PbVO3Cl in Pnma, No. 62 was studied in r²SCAN+D3, where its formation energy equals -2.1 eV/atom.
Within PBE0, Li2Mo2O5(SeO3)2 in Pmn2_1, No. 31 (with r2SCAN cell and atomic positions) is found to have a computed least direct gap of 4.51 eV.
pyrochlore Sn2Ta2O7 was studied in hybrid DFT (HSE06), where its computed least direct gap equals 2.49 eV.
Within optB86b-vdW, chalcopyrite zinc tin diarsenide is found to have a longitudinal speed of sound of 4.26 km/s, a transverse speed of sound of 2.39 km/s and a Debye temperature of 266 K. In experiments on ZnSnAs2 (I-42d), the transverse speed of sound is 2.49 km/s and the Debye temperature is 271 K (chalcopyrite).